First-principles data

[r²SCAN on r²SCAN+rVV10 geometries] ordinary-density a-SiO2 constructed with a bond-switching algorithm, one He atom, at the bottleneck of one simulation cell, within a ring of 11 Si and 11 O, centered 2.53 Å from the nearest atom of the unperturbed glass, shortest contact He···O 2.57 Å (remark: the same calculation in r2SCAN+rVV10 missed its lab check on average over such films; the glass is a bond-switching model): permeation barrier (highest point on the lowest-barrier path through the glass, relative to the free gas) = 0.07 eV, migration energy Em (deepest site to the peak of the lowest-barrier path across the glass) = 0.08 eV